First-principles data

## monoclinic hafnium dioxide, C(O) center, O site in a shell of 3 Hf, mean radius 2.08 Å, charge states +2 and +1 with net moments of 0 μB and 1 μB respectively, the +2 state being metastable
HISS results
remark: one charge is never the lowest (negative U); the spin is unsure; a lower electronic state was found; such values missed their lab check
vertical transition energy for radiative electron capture, initial charge state +2: 1.97 eV
Franck-Condon photoionization energy for electron release from charge +1: 4.62 eV